With PBEsol, we obtain for TiMoCN (P31m) a computed band gap of 0.00 eV.
Calculations on CsSbCl6 (R-3) (-1.2% biaxial strain in the (0001) plane) with mBEEF yield a volume of 31.4 Å³/atom.